DFT results

* Ta5Nb5Ge6 (tantalum niobium germanide) in #8, shear strain of +1.2% between the [010] and [100] directions: DFT (PBEsol) avg. NN distance r_NN 2.618 angstrom, shortest Ge–neighbor distance in the first coordination shell 2.542 angstrom, longest center-to-vertex distance in the Ge coordination polyhedron 2.994 angstrom
* SrPb2Si2 in P-3m1, on the lattice of SrAl2Si2: DFT (PBEsol) avg. NN distance r_NN 2.683 angstrom, average distance from the Pb site to its 4 nearest neighbors 2.784 angstrom
* HgZn3STe3 in #156, fixed Cd3HgSTe3 cell: DFT (PBEsol) avg. NN distance r_NN 2.671 angstrom, average distance from the Zn site to its 4 nearest neighbors 2.709 angstrom
* intermetallic NiCu in #59, +1.5% biaxial strain in (001), no Poisson relaxation: DFT (PBEsol) avg. NN distance r_NN 2.467 angstrom, shortest Ni–neighbor distance in the first coordination shell 2.467 angstrom, longest center-to-vertex distance in the Ni coordination polyhedron 2.565 angstrom
* GeSi9 in #82, -2.4% biaxial strain in (001), no Poisson relaxation: DFT (PBEsol) avg. NN distance r_NN 2.318 angstrom, shortest Si–neighbor distance in the first coordination shell 2.314 angstrom, longest center-to-vertex distance in the Si coordination polyhedron 2.357 angstrom
* MgZn3O4 (magnesium zinc oxide) in #25, +1.5% biaxial strain in (001), no Poisson relaxation: DFT (PBE) avg. NN distance r_NN 2.014 angstrom, shortest O–neighbor distance in the first coordination shell 2.001 angstrom, longest center-to-vertex distance in the O coordination polyhedron 2.031 angstrom
* NaLiCr2F8 (sodium lithium chromium fluoride) in #71, +2.4% biaxial strain in (100), no Poisson relaxation: DFT (PBEsol) avg. NN distance r_NN 1.944 angstrom, shortest Cr–neighbor distance in the first coordination shell 1.881 angstrom, longest center-to-vertex distance in the Cr coordination polyhedron 1.959 angstrom
* ZrTiVSi3 (zirconium titanium vanadium silicide) in #38, shear strain of +1.5% between the [001] and [010] directions: DFT (r2SCAN) avg. NN distance r_NN 2.615 angstrom, shortest Zr–neighbor distance in the first coordination shell 2.757 angstrom, longest center-to-vertex distance in the Zr coordination polyhedron 2.901 angstrom
* zirconium mononitride in #194, fixed NbN cell: DFT (PBE) avg. NN distance r_NN 2.214 angstrom, average distance from the Zr site to its 6 nearest neighbors 2.214 angstrom
* TaWMo3As5 (tantalum tungsten molybdenum arsenide) in #156, fixed TaWMo3P5 cell: DFT (PBEsol) avg. NN distance r_NN 2.449 angstrom, average distance from the As site to its 6 nearest neighbors 2.455 angstrom
* antimony tritelluride, free-standing 2D crystal, -1% equibiaxial in-plane strain: DFT (LDA) avg. NN distance r_NN 2.989 angstrom, thickness t measured between outermost atomic centres 7.395 angstrom, shortest Te–neighbor distance in the first coordination shell 2.957 angstrom, longest center-to-vertex distance in the Te coordination polyhedron 3.116 angstrom
* SnGeSi6O16 in #5, +2% biaxial strain in (010), no Poisson relaxation: DFT (PBEsol) avg. NN distance r_NN 1.651 angstrom, shortest O–neighbor distance in the first coordination shell 1.628 angstrom, longest center-to-vertex distance in the O coordination polyhedron 1.768 angstrom
* In2SeS in P-3m1, -4.5% biaxial strain in the (0001) plane, other dimensions held: PBE+D3(BJ) avg. NN distance r_NN 2.554 angstrom, shortest Se–neighbor distance in the first coordination shell 2.603 angstrom, longest center-to-vertex distance in the Se coordination polyhedron 2.603 angstrom
* AuAgIn in P63/mmc, on the lattice of AuNiIn: DFT (PBEsol) avg. NN distance r_NN 2.629 angstrom, average distance from the Ag site to its 11 nearest neighbors 2.790 angstrom
* ZnCdSeTe in #160, +2.4% biaxial strain in (10-10), no Poisson relaxation: DFT (LDA) avg. NN distance r_NN 2.587 angstrom, shortest Zn–neighbor distance in the first coordination shell 2.541 angstrom, longest center-to-vertex distance in the Zn coordination polyhedron 2.635 angstrom
* Ti3CuAl2 in P2/m, +4.5% shear strain between [001] and [010]: DFT (PBEsol) avg. NN distance r_NN 2.700 angstrom, shortest Cu–neighbor distance in the first coordination shell 2.672 angstrom, longest center-to-vertex distance in the Cu coordination polyhedron 2.863 angstrom
* InBCO, sheet: DFT (PBEsol) avg. NN distance r_NN 1.876 angstrom, thickness t measured between outermost atomic centres 3.381 angstrom, a-axis lattice constant 2.979 angstrom, average distance from the In site to its 4 nearest neighbors 2.082 angstrom
* Li2MgSn in Fm-3m, on the lattice of Li2MgPb: DFT (PBE) avg. NN distance r_NN 2.955 angstrom, average distance from the Sn site to its 8 nearest neighbors 2.955 angstrom
* GeSb2Se4, sheet: DFT (PBEsol) avg. NN distance r_NN 2.756 angstrom, thickness t measured between outermost atomic centres 10.29 angstrom, a-axis lattice constant 3.949 angstrom, avg. 1NN shell distance (Se site) 2.861 angstrom
* lithium manganese orthosilicate in #42, +1% biaxial strain in (100), no Poisson relaxation: DFT (PBEsol) avg. NN distance r_NN 1.782 angstrom, shortest O–neighbor distance in the first coordination shell 1.655 angstrom, longest center-to-vertex distance in the O coordination polyhedron 1.655 angstrom
* tin monotelluride in #166, fixed GeTe cell: rVV10 avg. NN distance r_NN 3.088 angstrom, average distance from the Sn site to its 3 nearest neighbors 3.088 angstrom
* molybdenum ditelluride, free-standing 2D crystal, +0.5% equibiaxial in-plane strain: DFT (PBE) avg. NN distance r_NN 2.746 angstrom, thickness t measured between outermost atomic centres 3.611 angstrom, shortest Mo–neighbor distance in the first coordination shell 2.746 angstrom, longest center-to-vertex distance in the Mo coordination polyhedron 2.746 angstrom
* CoNi3Al4 in P4/mmm, +1.5% biaxial strain in the (001) plane, other dimensions held: DFT (PBEsol) avg. NN distance r_NN 2.493 angstrom, shortest Co–neighbor distance in the first coordination shell 2.490 angstrom, longest center-to-vertex distance in the Co coordination polyhedron 2.490 angstrom
* Y2Sc5InN8 (yttrium scandium indium nitride) in #65, shear strain of +0.75% between the [010] and [001] directions: DFT (r2SCAN) avg. NN distance r_NN 2.283 angstrom, shortest Y–neighbor distance in the first coordination shell 2.325 angstrom, longest center-to-vertex distance in the Y coordination polyhedron 2.355 angstrom